DFT results

Compound	Symmetry	System	Functional	Remark	Work function [eV]
GdRuSi	P4/nmm	(100) surface, 8.3 Å film	v2-sregTM	-	3.68
monoclinic Pd8Si2S	No. 12	(110)-oriented surface, 11.5 Å film	DFT (PBEsol)	-	4.64
tetragonal VTi2Zr2N5	No. 107	(110)-oriented surface, 8.7 Å film	HISS	-	2.27
CrW2	-	slab cut parallel to the (101) plane, about 12 Å thick ({310} on the underlying cubic axes)	optB88-vdW	-	4.09
Sc5PdGa4	P4/mmm	(110) surface, 7.0 Å film	HSE06 hybrid DFT	-	3.93
hexagonal Ir3Nb	No. 194	(0001)-oriented surface, 8.9 Å film	HSEsol	-	5.59
trigonal Co9WTa2	No. 164	(0001)-oriented surface, 18.6 Å film	DFT (PBEsol)	-	5.09
rhombohedral Sr2P	No. 166	(11-20)-oriented surface, 6.7 Å film	r2SCAN+rVV10	-	2.46
tetragonal Ni3Rh	No. 139	(100)-oriented surface, 3.5 Å film	r2SCAN meta-GGA	-	4.94
IrSbAs	P21/c	(001) surface, 14.7 Å film	SCAN	-	4.77
Ir2Mg2Sr	-	slab cut parallel to the (100) plane, about 11 Å thick (on the ordered crystal's own axes)	HISS	-	3.82
orthorhombic Zn6Ni5Mn	No. 71	(001)-oriented surface, 5.6 Å film	DFT (PBEsol)	-	4.58
In2AuCoSb2	-	(11-20) film, about 9 Å thick (on the ordered crystal's own axes), with Sn for the outermost In	r2SCAN meta-GGA	-	4.65
tetragonal Ga2AuSc3	No. 123	(110)-oriented surface, 7.2 Å film	r2SCAN meta-GGA	-	3.97
monoclinic Sn2CuPdLa	No. 11	(010)-oriented surface, 13.4 Å film	r2SCAN meta-GGA	-	4.07
tetragonal Sc4CS3	No. 139	(100)-oriented surface, 7.6 Å film	HSE06 hybrid DFT	-	2.68
PtSnSe4	-	Al on the Sn site (Al_{Sn}) in a sheet, 25% Al	r2SCAN meta-GGA	-	6.04
hexagonal Sc2SbSe	No. 187	(11-20)-oriented surface, 7.9 Å film	DFT-LDA	-	4.18
Ca2AgAuAs2	-	(11-20) film, about 9 Å thick, with Hg for the outermost Ag	HSE06 hybrid DFT	doubtful: this k-mesh is coarse for a metal	4.38
AlZn2Pd6La3	-	slab cut parallel to the (10-10) plane, about 10 Å thick (on the ordered crystal's own axes)	AM05	-	2.94
Ir2S3	Pbcn	(010) surface, 6.0 Å film	HSE06 hybrid DFT	doubtful: the run may have ended in a false, metastable or unconverged electronic or spin state	5.53
monoclinic Sc5YP6	No. 12	(010)-oriented surface, 5.6 Å film	r2SCAN meta-GGA	-	4.37
W3Ag	Immm	(010) surface, 6.6 Å film	DFT (PBEsol)	-	5.07
Sc3GeS2	-	slab cut parallel to the (001) plane, about 11 Å thick ({110} on the underlying cubic axes), with Y for the outermost Sc	TM	-	2.41
LaScAgGa	F-43m	(110) surface, 10.1 Å film	HSE06 hybrid DFT	-	3.15
tetragonal NiYSiN	No. 129	(100)-oriented surface, 3.6 Å film	DFT (PBEsol)	-	3.60
orthorhombic FeTaSi	No. 62	(100)-oriented surface, 6.1 Å film	r2SCAN meta-GGA	-	4.92
Zr6Ga2Al	P-62m	(10-10) surface, 19.5 Å film	OFR2	-	3.63
PdPt2Sr6	-	slab cut parallel to the (10-10) plane, about 13 Å thick (on the ordered crystal's own axes), with Au for the outermost Pt	DFT (PBEsol)	-	2.79
Ir2AuSi2	I4/mmm	(101) surface, 3.5 Å film	r2SCAN+SOC	-	4.49
BaIrNiSi2	I-4m2	(100) surface, 8.0 Å film	r2SCAN meta-GGA	-	3.18
IrSn2	-	(311) film, about 8 Å thick, with Ga for the outermost Sn	HSE06 hybrid DFT	-	4.59